Relaxed structures from a DFT study of interstitial Zn at the As core of the Lomer edge dislocation in GaAs (F-43m)

They can include metastable forms and reference structures, such as a clean host or a free molecule. Learned potentials proposed many of the starting structures, and made any amorphous part.

The defect in the dipole's cell (As280Ga280Zn, charge +2), relaxed in r2SCAN:
561
Lattice="19.9079 -20.1493 -2.0116 19.9108 20.1493 1.9971 0 0 16.0337" pbc="T T T"
Ga 19.96 -18 -0.006
As 22.051 -16.564 -0.011
As 18.091 -16.496 -0.008
Ga 24.44 -12.288 -0.011
Ga 20.451 -12.248 -0.011
Ga 16.554 -12.138 -0.009
Ga 12.635 -11.974 -0.007
As 26.515 -10.889 -0.009
As 18.539 -10.752 -0.01
As 22.462 -10.814 -0.011
As 10.618 -10.668 -0.005
As 14.642 -10.674 -0.01
Ga 8.621 -6.672 0
Ga 12.603 -6.673 -0.009
Ga 16.511 -6.564 -0.01
Ga 20.38 -6.48 -0.01
Ga 24.386 -6.474 -0.01
Ga 28.478 -6.388 -0.019
Ga 32.574 -6.388 -0.019
As 10.616 -5.365 -0.003
As 6.715 -5.225 0
As 14.512 -5.224 -0.006
As 18.366 -5.037 -0.008
As 22.324 -5.028 -0.008
As 26.357 -4.98 -0.008
As 34.695 -4.981 -0.01
As 30.526 -4.883 -0.004
Ga 9.391 -1.245 -0.004
Ga 11.824 -1.248 0
Ga 5.55 -0.825 -0.002
Ga 15.672 -0.825 -0.004
Ga 1.549 -0.743 -0.001
Ga 19.682 -0.743 -0.006
Ga 23.698 -0.701 -0.006
Ga 37.359 -0.701 -0.013
Ga 27.674 -0.593 0.005
Ga 33.391 -0.588 0.003
Ga 30.543 -1.503 0.158
As 19.56 -19.399 1.996
Ga 18.303 -15.086 1.999
Ga 22.266 -15.142 1.994
As 20.338 -13.668 1.994
As 24.353 -13.742 1.992
As 16.481 -13.513 1.996
Ga 18.544 -9.36 1.994
Ga 22.467 -9.369 1.994
Ga 26.511 -9.395 1.995
Ga 10.616 -9.327 1.999
Ga 14.638 -9.329 1.994
As 8.605 -8.013 2.004
As 12.629 -8.014 1.996
As 16.588 -7.931 1.995
As 20.481 -7.901 1.995
As 24.471 -7.931 1.995
As 28.515 -7.875 1.998
Ga 10.604 -4.036 2.001
Ga 6.832 -3.865 2.006
Ga 14.386 -3.865 1.996
Ga 18.161 -3.628 1.997
Ga 22.121 -3.599 1.996
Ga 26.193 -3.516 1.991
Ga 34.862 -3.516 1.988
As 8.783 -2.52 1.998
As 12.436 -2.522 2.007
As 5.112 -2.215 2.002
As 16.112 -2.214 2.001
As 20.043 -2.145 1.999
As 24.037 -2.113 1.997
As 37.015 -2.112 1.99
As 28.168 -2.007 1.999
As 32.887 -2.005 1.995
Ga 8.187 1.904 1.999
Ga 13.032 1.902 2.005
Ga 4.06 2.097 2.002
Ga 17.167 2.094 2.003
Ga 21.181 2.147 2.003
Ga 25.109 2.228 2.017
Ga 35.948 2.232 2.009
Ga 28.791 2.686 2.011
Ga 32.265 2.686 2.009
As 10.614 3.1 2.002
As 6.245 3.461 1.999
As 14.982 3.455 2.007
As 19.089 3.58 2.005
As 23.053 3.65 2.004
As 26.768 3.94 1.998
As 34.287 3.941 1.993
As 30.527 4.28 1.992
Ga 8.604 7.715 2.001
Ga 12.63 7.715 2.003
Ga 16.7 7.858 2.005
Ga 20.69 7.897 2.003
Ga 24.589 8.01 2
Ga 28.51 8.175 1.995
As 10.617 9.238 2.003
As 14.627 9.259 2.004
As 18.679 9.33 2.004
As 22.603 9.394 2.001
As 26.503 9.475 1.999
Ga 24.628 13.583 2
Ga 16.759 13.674 2.001
Ga 20.762 13.668 2
As 18.819 15.12 1.999
As 22.775 15.11 1.998
Zn 30.516 -3.505 2.06
Ga 19.955 -18.001 4.001
As 22.048 -16.565 3.997
As 18.082 -16.502 4.001
Ga 24.441 -12.287 3.997
Ga 20.452 -12.247 3.998
Ga 16.554 -12.138 4
Ga 12.635 -11.973 4.002
As 26.516 -10.888 3.998
As 18.54 -10.752 3.999
As 22.463 -10.813 3.997
As 10.618 -10.667 4.004
As 14.642 -10.673 3.999
Ga 8.62 -6.672 4.009
Ga 12.603 -6.673 4
Ga 16.511 -6.563 3.999
Ga 20.381 -6.479 3.999
Ga 24.391 -6.468 3.998
Ga 28.487 -6.389 4.018
Ga 32.567 -6.389 4.017
As 10.616 -5.365 4.005
As 6.715 -5.225 4.009
As 14.512 -5.224 4.002
As 18.366 -5.037 4.001
As 22.326 -5.027 4
As 26.366 -4.977 3.995
As 34.686 -4.977 3.993
As 30.526 -4.899 4.037
Ga 9.391 -1.245 4.004
Ga 11.824 -1.248 4.008
Ga 5.547 -0.825 4.007
Ga 15.674 -0.825 4.005
Ga 1.541 -0.742 4.008
Ga 19.689 -0.742 4.004
Ga 23.722 -0.696 4.003
Ga 37.333 -0.695 3.996
Ga 27.787 -0.612 3.992
Ga 33.27 -0.609 3.988
As 7.744 0.521 4.002
As 13.481 0.517 4.011
As 3.676 0.695 4.005
As 17.553 0.692 4.007
As 21.582 0.749 4.005
As 25.604 0.835 4.01
As 35.451 0.837 4.001
As 29.282 1.338 4.002
As 31.773 1.339 4.001
Ga 10.615 4.631 4.006
Ga 6.41 4.906 4.004
Ga 14.819 4.902 4.009
Ga 18.873 5.003 4.009
Ga 22.84 5.061 4.01
Ga 26.678 5.311 4.004
Ga 34.377 5.312 3.998
Ga 30.528 5.58 3.998
As 8.584 6.209 4.006
As 12.647 6.208 4.007
As 16.786 6.402 4.01
As 20.804 6.476 4.009
As 24.663 6.635 4.004
As 28.518 6.842 3.999
As 32.537 6.843 3.995
Ga 10.618 10.748 4.006
Ga 14.633 10.754 4.007
Ga 18.675 10.777 4.007
Ga 22.598 10.786 4.006
Ga 26.504 10.82 4.003
As 16.672 12.216 4.006
As 20.66 12.245 4.005
As 24.554 12.216 4.004
As 12.629 12.273 4.009
Ga 22.976 16.52 4.003
Ga 19.022 16.55 4.003
As 21.097 18.004 4
As 19.552 -19.401 6.003
Ga 18.3 -15.089 6.003
Ga 22.265 -15.143 6.001
As 20.336 -13.669 6.001
As 24.352 -13.743 6
As 16.479 -13.514 6.003
Ga 18.544 -9.36 6.003
Ga 22.467 -9.368 6.001
Ga 26.504 -9.404 6.008
Ga 10.616 -9.326 6.008
Ga 14.637 -9.329 6.003
As 8.605 -8.013 6.013
As 12.629 -8.013 6.005
As 16.588 -7.93 6.004
As 20.481 -7.9 6.003
As 24.472 -7.931 6.002
As 28.507 -7.893 6.011
Ga 10.604 -4.036 6.009
Ga 6.83 -3.865 6.014
Ga 14.388 -3.864 6.004
Ga 18.167 -3.627 6.005
Ga 22.138 -3.597 6.003
Ga 26.229 -3.522 5.997
Ga 34.826 -3.522 5.995
Ga 30.529 -3.389 5.999
As 8.782 -2.52 6.006
As 12.437 -2.522 6.015
As 5.108 -2.215 6.01
As 16.116 -2.214 6.009
As 20.053 -2.146 6.007
As 24.062 -2.116 6.004
As 36.99 -2.116 5.997
As 28.224 -2.022 5.992
As 32.831 -2.022 5.989
Ga 8.186 1.904 6.008
Ga 13.033 1.902 6.013
Ga 4.058 2.096 6.01
Ga 17.169 2.093 6.011
Ga 21.187 2.146 6.009
Ga 25.121 2.216 6.012
Ga 35.936 2.218 6.003
Ga 28.794 2.682 6.002
Ga 32.261 2.683 6.001
As 10.614 3.099 6.01
As 6.244 3.461 6.007
As 14.984 3.454 6.015
As 19.092 3.579 6.012
As 23.062 3.644 6.012
As 26.771 3.936 6.005
As 34.284 3.937 6
As 30.527 4.281 6.002
Ga 8.604 7.716 6.01
Ga 12.63 7.716 6.011
Ga 16.699 7.858 6.012
Ga 20.69 7.898 6.013
Ga 24.589 8.011 6.009
Ga 28.51 8.175 6.004
As 10.617 9.239 6.01
As 14.626 9.259 6.011
As 18.679 9.331 6.012
As 22.603 9.394 6.01
As 26.503 9.476 6.007
Ga 24.628 13.584 6.009
Ga 16.753 13.68 6.008
Ga 20.761 13.669 6.009
As 18.817 15.12 6.007
As 22.774 15.11 6.006
Ga 19.952 -18.002 8.005
As 22.046 -16.566 8.004
As 18.078 -16.505 8.004
Ga 24.438 -12.291 8.006
Ga 20.452 -12.247 8.004
Ga 16.553 -12.138 8.006
Ga 12.634 -11.973 8.01
As 26.512 -10.895 8.008
As 18.539 -10.752 8.006
As 22.462 -10.814 8.004
As 10.618 -10.667 8.013
As 14.642 -10.673 8.008
Ga 8.62 -6.672 8.017
Ga 12.604 -6.673 8.008
Ga 16.512 -6.563 8.007
Ga 20.382 -6.478 8.007
Ga 24.389 -6.472 8.005
Ga 28.473 -6.384 8.007
Ga 32.582 -6.385 8.007
As 10.616 -5.365 8.014
As 6.715 -5.225 8.017
As 14.513 -5.224 8.011
As 18.368 -5.036 8.009
As 22.328 -5.027 8.008
As 26.362 -4.976 8.004
As 34.69 -4.977 8.002
As 30.527 -4.857 8.015
Ga 9.39 -1.245 8.012
Ga 11.824 -1.247 8.016
Ga 5.544 -0.825 8.015
Ga 15.677 -0.825 8.012
Ga 1.535 -0.743 8.015
Ga 19.695 -0.743 8.011
Ga 23.734 -0.699 8.007
Ga 37.32 -0.697 8
Ga 27.823 -0.626 7.999
Ga 33.233 -0.625 7.995
As 7.742 0.521 8.01
As 13.482 0.517 8.019
As 3.672 0.694 8.013
As 17.557 0.691 8.015
As 21.59 0.746 8.012
As 25.624 0.822 8.009
As 35.43 0.824 8
As 29.284 1.344 8.004
As 31.771 1.344 8.003
Ga 10.615 4.63 8.014
Ga 6.408 4.906 8.012
Ga 14.82 4.901 8.017
Ga 18.875 5.002 8.015
Ga 22.843 5.058 8.014
Ga 26.681 5.309 8.008
Ga 34.375 5.31 8.002
Ga 30.528 5.58 8.005
As 8.584 6.207 8.013
As 12.648 6.206 8.015
As 16.788 6.401 8.017
As 20.806 6.474 8.016
As 24.665 6.634 8.012
As 28.519 6.843 8.008
As 32.537 6.843 8.003
Ga 10.618 10.741 8.018
Ga 14.64 10.744 8.02
Ga 18.675 10.778 8.015
Ga 22.598 10.787 8.014
Ga 26.505 10.82 8.012
As 16.671 12.216 8.013
As 20.66 12.246 8.013
As 24.554 12.216 8.013
As 12.637 12.257 8.022
Ga 22.97 16.521 8.011
Ga 19.005 16.552 8.01
As 21.087 18.003 8.008
As 19.555 -19.4 10.01
Ga 18.302 -15.087 10.004
Ga 22.264 -15.144 10.008
As 20.337 -13.669 10.007
As 24.35 -13.745 10.008
As 16.48 -13.513 10.011
Ga 18.544 -9.36 10.01
Ga 22.466 -9.37 10.009
Ga 26.504 -9.403 10.01
Ga 10.616 -9.326 10.017
Ga 14.638 -9.329 10.011
As 8.605 -8.013 10.021
As 12.629 -8.013 10.013
As 16.588 -7.93 10.012
As 20.481 -7.9 10.011
As 24.471 -7.932 10.009
As 28.511 -7.886 10.008
Ga 10.605 -4.035 10.017
Ga 6.829 -3.865 10.023
Ga 14.389 -3.864 10.013
Ga 18.168 -3.627 10.013
Ga 22.139 -3.598 10.012
Ga 26.227 -3.524 10.009
Ga 34.828 -3.524 10.007
Ga 30.529 -3.362 10.005
As 8.782 -2.52 10.014
As 12.437 -2.521 10.024
As 5.107 -2.215 10.018
As 16.116 -2.214 10.017
As 20.054 -2.146 10.015
As 24.064 -2.116 10.012
As 36.988 -2.116 10.006
As 28.224 -2.022 10.011
As 32.831 -2.021 10.008
Ga 8.185 1.903 10.015
Ga 13.034 1.901 10.021
Ga 4.056 2.096 10.017
Ga 17.171 2.092 10.018
Ga 21.189 2.145 10.014
Ga 25.126 2.211 10.009
Ga 35.929 2.213 9.999
Ga 28.794 2.682 10.006
Ga 32.262 2.683 10.005
As 10.614 3.098 10.018
As 6.243 3.46 10.014
As 14.985 3.453 10.022
As 19.094 3.578 10.02
As 23.066 3.642 10.016
As 26.771 3.936 10.011
As 34.283 3.937 10.006
As 30.527 4.28 10.009
Ga 8.603 7.712 10.019
Ga 12.631 7.711 10.02
Ga 16.703 7.854 10.022
Ga 20.69 7.898 10.019
Ga 24.59 8.011 10.015
Ga 28.511 8.175 10.012
As 10.617 9.234 10.02
As 14.63 9.252 10.021
As 18.679 9.33 10.019
As 22.603 9.394 10.018
As 26.504 9.475 10.016
Ga 24.627 13.584 10.017
Ga 16.757 13.677 10.016
Ga 20.76 13.669 10.017
As 18.815 15.121 10.015
As 22.773 15.11 10.015
Ga 19.959 -18.001 12.012
As 22.049 -16.565 12.013
As 18.09 -16.496 12.01
Ga 24.438 -12.291 12.012
Ga 20.451 -12.249 12.012
Ga 16.554 -12.138 12.014
Ga 12.635 -11.974 12.018
As 26.513 -10.893 12.013
As 18.539 -10.752 12.014
As 22.461 -10.815 12.013
As 10.618 -10.668 12.021
As 14.642 -10.674 12.015
Ga 8.62 -6.672 12.025
Ga 12.603 -6.673 12.016
Ga 16.511 -6.563 12.015
Ga 20.381 -6.479 12.015
Ga 24.384 -6.475 12.014
Ga 28.463 -6.396 12.013
Ga 32.591 -6.397 12.013
As 10.616 -5.365 12.022
As 6.715 -5.225 12.025
As 14.513 -5.224 12.019
As 18.367 -5.036 12.017
As 22.325 -5.027 12.017
As 26.358 -4.979 12.014
As 34.694 -4.979 12.013
As 30.527 -4.881 11.983
Ga 9.39 -1.245 12.021
Ga 11.824 -1.248 12.024
Ga 5.545 -0.825 12.023
Ga 15.676 -0.825 12.02
Ga 1.538 -0.743 12.023
Ga 19.692 -0.743 12.018
Ga 23.727 -0.698 12.015
Ga 37.328 -0.697 12.008
Ga 27.806 -0.617 12.011
Ga 33.249 -0.616 12.008
As 7.743 0.521 12.018
As 13.482 0.517 12.027
As 3.673 0.694 12.021
As 17.555 0.691 12.023
As 21.586 0.748 12.019
As 25.614 0.828 12.014
As 35.441 0.829 12.005
As 29.283 1.341 12.01
As 31.772 1.342 12.009
Ga 10.615 4.628 12.023
Ga 6.408 4.904 12.02
Ga 14.82 4.9 12.025
Ga 18.875 5.001 12.023
Ga 22.841 5.06 12.016
Ga 26.679 5.311 12.013
Ga 34.376 5.312 12.007
Ga 30.528 5.579 12.013
As 8.584 6.205 12.022
As 12.648 6.204 12.024
As 16.789 6.398 12.026
As 20.805 6.475 12.022
As 24.664 6.635 12.019
As 28.519 6.842 12.016
As 32.537 6.842 12.011
Ga 10.618 10.739 12.023
Ga 14.64 10.745 12.022
Ga 18.677 10.776 12.023
Ga 22.598 10.786 12.022
Ga 26.505 10.82 12.02
As 16.673 12.215 12.021
As 20.66 12.245 12.021
As 24.554 12.216 12.021
As 12.633 12.263 12.02
Ga 22.969 16.521 12.019
Ga 19.004 16.551 12.019
As 21.086 18.002 12.017
As 19.57 -19.396 14.02
Ga 18.302 -15.086 14.018
Ga 22.266 -15.142 14.018
As 20.337 -13.669 14.017
As 24.352 -13.742 14.017
As 16.48 -13.513 14.02
Ga 18.543 -9.361 14.019
Ga 22.465 -9.371 14.018
Ga 26.503 -9.404 14.017
Ga 10.616 -9.327 14.025
Ga 14.638 -9.329 14.019
As 8.605 -8.013 14.029
As 12.629 -8.014 14.021
As 16.588 -7.931 14.02
As 20.48 -7.901 14.019
As 24.47 -7.933 14.019
As 28.508 -7.89 14.017
Ga 10.605 -4.036 14.026
Ga 6.831 -3.865 14.031
Ga 14.387 -3.865 14.021
Ga 18.164 -3.628 14.022
Ga 22.128 -3.6 14.022
Ga 26.197 -3.532 14.023
Ga 34.858 -3.532 14.021
Ga 30.525 -3.441 13.999
As 8.782 -2.52 14.022
As 12.437 -2.521 14.032
As 5.11 -2.215 14.027
As 16.114 -2.214 14.026
As 20.047 -2.145 14.024
As 24.047 -2.112 14.022
As 37.005 -2.112 14.016
As 28.182 -2.016 14.02
As 32.871 -2.015 14.019
Ga 8.187 1.904 14.024
Ga 13.033 1.901 14.03
Ga 4.059 2.096 14.025
Ga 17.168 2.093 14.026
Ga 21.183 2.146 14.022
Ga 25.109 2.228 14.003
Ga 35.947 2.231 13.992
Ga 28.79 2.685 14.005
Ga 32.265 2.685 14.003
As 10.614 3.099 14.027
As 6.244 3.46 14.024
As 14.983 3.454 14.031
As 19.09 3.579 14.028
As 23.054 3.65 14.022
As 26.768 3.94 14.019
As 34.287 3.941 14.013
As 30.527 4.278 14.02
Ga 8.603 7.712 14.026
Ga 12.631 7.711 14.027
Ga 16.702 7.855 14.028
Ga 20.691 7.896 14.027
Ga 24.59 8.01 14.023
Ga 28.51 8.175 14.02
As 10.617 9.234 14.027
As 14.629 9.254 14.026
As 18.68 9.329 14.028
As 22.603 9.393 14.026
As 26.503 9.475 14.024
Ga 24.628 13.584 14.025
Ga 16.761 13.674 14.026
Ga 20.761 13.668 14.025
As 18.817 15.12 14.023
As 22.774 15.11 14.023
As 7.745 0.522 16.027
As 13.479 0.517 16.036
As 3.679 0.695 16.03
As 17.55 0.692 16.032
As 21.572 0.751 16.029
As 25.555 0.862 16.024
As 35.505 0.866 16.015
As 29.262 1.354 16.025
As 31.792 1.354 16.024
Ga 10.615 4.63 16.031
Ga 6.409 4.906 16.029
Ga 14.819 4.901 16.034
Ga 18.873 5.003 16.033
Ga 22.842 5.06 16.03
Ga 26.679 5.309 16.026
Ga 34.377 5.31 16.02
Ga 30.528 5.58 16.023
As 8.584 6.207 16.031
As 12.648 6.206 16.033
As 16.787 6.401 16.035
As 20.805 6.475 16.032
As 24.664 6.635 16.028
As 28.518 6.841 16.024
As 32.538 6.842 16.02
Ga 10.618 10.739 16.03
Ga 14.641 10.744 16.029
Ga 18.677 10.775 16.032
Ga 22.598 10.786 16.03
Ga 26.505 10.82 16.028
As 16.674 12.214 16.03
As 20.661 12.245 16.029
As 24.554 12.216 16.029
As 12.635 12.259 16.028
Ga 19.015 16.549 16.028
Ga 22.973 16.52 16.028
As 21.092 18.004 16.026
